Simulation summary

CH3CH(CH3)OH adsorbed on Ru(0001) precovered with 2.9 PF3 per nm², 1.02 nm² cell; RPBE//rev-vdW-DF2 (remark: the same calculation in rev-vdW-DF2 missed its lab check on clean surfaces); E_ad (negative = bound): -0.02 eV; weakening of adsorption relative to the clean surface (positive if weaker): 0.00 eV
MoO2Br2 adsorbed on Mo(321) already carrying 5.4 Si adatoms per square nanometre, A = 1.11 nm²; rev-vdW-DF2 (remark: this method missed its lab check on clean surfaces; it may split as it lands); E_ad (negative = bound): -4.06 eV
Al(CH3CH(CH2)CH3)3 adsorbed on Al-terminated RuAl(100) precovered with 1.9 CH3CH(CH2)CH3 per nm², A = 1.61 nm²; rev-vdW-DF2 (remark: this method missed its lab check on clean surfaces); E_ad (negative = bound): -1.68 eV; weakening of adsorption relative to the clean surface (positive if weaker): 0.01 eV
acetylacetone (enol) adsorbed on β-Si3N4(10-10) with 4.5 NH2 and 4.5 NH per nm², non-dissociative adsorption, θ = 0.76 nm⁻²; rev-vdW-DF2//r²SCAN+rVV10 (remark: not checked against measurements; at best metastable, as a reacted form is lower in r2SCAN+rVV10); energy of adsorption, negative when adsorption is favorable: -0.78 eV
Si3H8 on EtCp-precovered (1.9 nm⁻²) Ni/Si-terminated NiSi(111), A = 1.54 nm²; rev-vdW-DF2 (remark: this method missed its lab check on clean surfaces); E_ad (negative = bound): -0.63 eV
ZrCl4 adsorbed on zinc-blende ZnS(110), with one H2S for each top Zn, a third of them split into SH and H, coverage 0.82 per nm², intact; r²SCAN+rVV10 (remark: not checked against measurements; at best metastable, as a reacted form is lower in r2SCAN+rVV10); energy of adsorption, negative when adsorption is favorable: -0.96 eV
iPrOH adsorbed on bare bixbyite In2O3(111), coverage 0.56 per nm², intact; rev-vdW-DF2//r²SCAN+rVV10; energy of adsorption, negative when adsorption is favorable: -1.11 eV
HNMe2 adsorbed on AlN(0001), with OH on three in four of the top Al atoms and H2O on the rest, coverage 1.00 per nm², intact; RPBE-D3//r²SCAN+rVV10 (remark: not checked against measurements; the slab has an unscreened polarization field; the surface is metastable, as it has a lower form; at best metastable, as a reacted form is lower in r2SCAN+rVV10); energy of adsorption, negative when adsorption is favorable: -0.60 eV
CH4 adsorbed on fluorinated α-Al2O3(0001) with 5.1 terminal F and 5.1 bridging F per nm², non-dissociative adsorption, θ = 0.73 nm⁻²; RPBE-D3//r²SCAN+rVV10 (remark: not checked against measurements); energy of adsorption, negative when adsorption is favorable: -0.11 eV
WBr5 on Si-terminated tetragonal WSi2(112) with 6.4 preadsorbed Cl atoms per nm², A = 1.24 nm²; optB88-vdW//rev-vdW-DF2 (remark: the same calculation in rev-vdW-DF2 missed its lab check on clean surfaces; the surface itself rearranges; the layer rearranges into a higher form than its reference, and a lower one may exist; the layer has a lower arrangement that the search missed; may include a further rebuilding of the surface); E_ad (negative = bound): -0.86 eV
SiH2(NEt2)2 adsorbed on hydroxylated wurtzite ZnO(0001), with 5.6 bridging OH per nm², non-dissociative adsorption, θ = 0.69 nm⁻²; ωB97M-V//r²SCAN+rVV10 (remark: not checked against measurements; the slab has an unscreened polarization field; a bond of the surface opens); energy of adsorption, negative when adsorption is favorable: -1.90 eV
adsorbed Si2Cl6 on the Si-terminated (111) surface of C54-phase TiSi2 at a CH3 precoverage of 8.8 nm⁻², A = 1.36 nm²; RPBE//rev-vdW-DF2 (remark: the same calculation in rev-vdW-DF2 missed its lab check on clean surfaces; the surface itself rearranges; may include a further rebuilding of the surface); E_ad (negative = bound): 0.27 eV; weakening of adsorption relative to the clean surface (positive if weaker): -0.11 eV
acetic acid adsorbed on bare monoclinic ZrO2(001), non-dissociative adsorption, θ = 0.93 nm⁻²; ωB97M-V//r²SCAN+rVV10 (remark: the surface is metastable, as it has a lower form; a bond of the surface opens); energy of adsorption, negative when adsorption is favorable: -2.90 eV
CH3CH(CH3)OH* on CO-precovered Ir(111), 7.8 CO nm⁻², A = 1.03 nm²; optB88-vdW//rev-vdW-DF2 (remark: the same calculation in rev-vdW-DF2 missed its lab check on clean surfaces; the layer rearranges into a higher form than its reference, and a lower one may exist); E_ad (negative = bound): -0.63 eV; weakening of adsorption relative to the clean surface (positive if weaker): 0.29 eV
SiHCl3 adsorbed on Si-terminated TaSi2(10-12) precovered with 7.9 Cl per nm², 1.53 nm² cell; RPBE//rev-vdW-DF2 (remark: the same calculation in rev-vdW-DF2 missed its lab check on clean surfaces; the surface itself rearranges; the layer rearranges into a lower form than its reference; may include a further rebuilding of the surface); E_ad (negative = bound): 0.20 eV
Si2Cl6 adsorbed on Si-terminated IrSi(011) (axes b < a < c) precovered with 2.5 CH2CHCH2 per nm², A = 1.57 nm²; optB88-vdW//rev-vdW-DF2 (remark: the same calculation in rev-vdW-DF2 missed its lab check on clean surfaces); E_ad (negative = bound): -0.72 eV; weakening of adsorption relative to the clean surface (positive if weaker): 0.00 eV